First-principles data

Al2NP (P3m1, trigonal) / PET-MAD-S 1.6 (machine-learned potential) (remark: without LO-TO splitting) / top optical phonon 670 cm⁻¹
SiWO4 (Cmmm) / LDA / lowest optical phonon at the zone centre (negative if imaginary) 131.7 cm⁻¹